First-principles data

| crystal | space group | theory | remark | V/N [Å^3/atom] |
|---|---|---|---|---|
| Cl8 Mg3 Zn1 | P1 | r2SCAN | - | 27 |
| WMoS3Se | Cm | rev-vdW-DF2 | - | 19 |
| CoIrNi2Si4 | P21/m | GFN1-xTB (tight binding) | doubtful: it relaxed to a cell whose proportions differ from the given one's by over 8% | 14 |
| Mo2Au | P-3m1 | PBE | - | 17 |